1. TiHfN2H2 in P4mm, No. 99: MACE-MPA-0 (machine-learned potential) lowest q = 0 optical phonon frequency ν_opt (minus sign if imaginary) 130.8 cm^-1
2. Zn3Cu4 in Immm, No. 71, at 2.5 GPa: r2SCAN density of states N(E) averaged over approximately E_F ± 0.2 eV 0.255 states/eV per atom
3. Cu2Se3 in Immm: HSE06 ΔH_f 0.03 eV per atom
4. Pb2Cu2ZnO2S2 in I4/mmm: r2SCAN0 calculated bandgap energy 2.40 eV